formula & space group & system & functional & B$_0$ [GPa] \\
\hline
IrRuO4 & P-421m & 2 + 2 superlattice & PBEsol & 293 \\
Ta2Ti2VN5 & P-6m2 & - & PBEsol & 319 \\
GaAg$_4$Y & F$\bar{4}$3m & - & PBEsol & 98 \\
InAsO$_3$ & R3m & - & PET-MAD-S 1.6 (machine-learned potential) & 90 \\